{"formula": "AlN", "case": "Zr_Al-Ti_Al pair, charge +1, spin 1/2, about Cs symmetry, nucleus: N with 2 Al at 1.87 Å, 1 Zr at 2.03 Å and 1 Ti at 2.07 Å, 2.07 Å from the atom with the most spin", "xc": "HSE", "site-projected net spin of p character (PAW sphere) [electrons]": 0.001}
{"formula": "α-Al₂O₃", "sg": "R3̄c", "case": "point defect Niᵢ, charge +1, spin 1/2, about Ci symmetry, nucleus: O with 4 Al at 1.88 to 2.05 Å and 1 Ni at 2.01 Å, 2.01 Å from the atom with the most spin, mean of 4 alike", "xc": "HSE", "site-projected net spin of p character (PAW sphere) [electrons]": 0.022}